First-principles data

4H-SiC [P6_3mc], interstitial hydrogen atom neighboring a titanium atom occupying a silicon lattice site, k-type Si site, M = 1 μB (q = 0), M = 0 μB (q = -1), metastable structure at q = 0 | DFT-HSE06 (remark: one charge is never the lowest (negative U); such values missed their lab check) | luminescence band width at 0 K for capture of an electron by the defect with charge 0 0.43 eV
rupture of the silicon–carbon bond of the low-k organosilicate model compound Si(CH3)(OH)2-CH3 by HF in an aqueous medium, extra explicit H2O: 3, etchant: 1 mol/L, mechanism: dissociative | PBE0-D3(BJ)/SMD//B3LYP-D4 (remark: this method missed its lab check; no saddle was found, so a constrained structure stands in for it) | relative Gibbs energy of TS2 at 25 °C (forming Si–F bond, 2 H transfers, separated reactants = 0) 121.7 kJ/mol
amorphous HfO2 bearing 6.7 OH groups per square nanometer, C atom (bonded to 3 H and N; one of 6 alike) of intact adsorbed ZrCp(NMe2)3, adsorption density 0.84 nm⁻² | HSE06 ΔSCF on r2SCAN+rVV10 geometries (remark: not checked against measurements; one small patch, and a learned potential made the glass; a bond of the surface opens) | ΔE_B(C 1s) vs. gas-phase CpZr[N(CH3)2]3 (C bonded to 3 H and N) -0.73 eV
sinoite (Si2N2O), phosphorus atom occupying a silicon lattice site neighboring a carbon atom occupying a nitrogen lattice site, charge +1, spin 1/2, about C1 symmetry, nucleus: O with 1 P at 1.56 Å and 1 Si at 1.69 Å, 2.63 Å from the atom with the most spin | DFT-HSE06 | ¹⁷O A-tensor eigenvalue of smallest magnitude -19.9 MHz | ¹⁷O HFC principal value A_ii (second largest in magnitude) -20.1 MHz | ¹⁷O HFC principal value A_ii (greatest in magnitude) -35.6 MHz | core-polarization contribution to the ¹⁷O isotropic hyperfine coupling constant 3.59 MHz
Mg_2 on bare Si(100)-p(2×2) featuring buckled surface dimers, no passivation, lowest total energy among the structures sampled, no cluster-surface reaction | DFT-PBEsol (remark: the same calculation in r2SCAN+rVV10 missed its lab check) | formation energy per atom relative to the bulk metal -0.11 eV | energy released per atom on forming the adsorbed cluster from free gas-phase atoms (positive if exothermic) 1.83 eV
short-circuited Cr(001)/PbTiO3(001)/Cr(001) capacitor with a tetragonal P4mm film, 16 cation planes thick, ending in TiO2 below and PbO above, bcc Cr strained to fit the film, abrupt single-domain model | PBEsol on r2SCAN+rVV10 geometries (remark: not checked against measurements; carriers spilled into the film in r2SCAN+rVV10, so barriers and fields reflect a pinned band edge, not the interface; sensitive to the k-mesh; such voltages were far off in lab checks, mostly with the wrong sign) | V_built-in (top-electrode minus bottom-electrode electron barrier, zero electric displacement) -0.15 V
gas-phase abstraction Co(Me-amd)2 + H → Co(CH3NC(CH2)NCH3)(Me-amd) + H2, Me-amd: N,N'-dimethylacetamidinate | PW6B95-D3(BJ)//ωB97X-D3(BJ) (remark: the same calculation in ωB97M-V missed its lab check on activation energies) | activation enthalpy at 298 K (from separated reactants, quintet path) 24.2 kJ/mol
rutile SnO2 [P42/mnm], vanadium (V, which isn't a vacancy) on Sn's site, net spin 1 μB at charge 0 and 2 μB at charge -1 | DFT-HSE06 (remark: such barriers missed their lab check, and real ones can be far lower) | classical electron capture barrier at charge 0 from the configuration coordinate diagram 0.17 eV | Marcus barrier for electron capture in charge state 0 0.17 eV | classical barrier to hole trapping by the defect in charge state -1, from configuration-coordinate curves 1.05 eV | E_b (Marcus), hole capture, q = -1 1.01 eV